First-principles data

pyrrole adsorbed on dried amorphous SiO2, with strained, exposed Si and 1.4 free OH per nm², molecular adsorption, coverage 0.69 nm⁻² by RPBE-D3//r2SCAN+rVV10 (remark: the same calculation in r2SCAN+rVV10 missed its lab check; one small patch, and a learned potential made the glass; the surface is metastable, as it has a lower form) => energy of adsorption, negative when adsorption is favorable -0.84 eV
beta-Si3N4 (P63/m), Ta on Si's site, charge 0, spin 1/2, about Cs symmetry, nucleus: Ta with 5 N at 1.94 to 2.73 Å, part of the defect and with the most spin by PBEsol on HSE06 geometries (remark: transition-metal guests' couplings missed their lab check; much of the isotropic part may be the PAW potential's error; the PAW potential made test molecules' isotropic parts too large; the orbital term is left out, and may be large; the isotropic part lacks core polarization) => A_iso(¹⁸¹Ta) -133 MHz